Simulation summary

We ran r2SCAN on Si solute at the Σ = 7 (111) twist boundary in face-centred cubic Cu (with 0.86 solute atoms per square nanometre) (remark: this method missed its lab check) and found that its segregation energy at the most favorable segregation site, referenced to the lowest-energy bulk Cu site (negative means segregation is favorable) is -0.12 eV.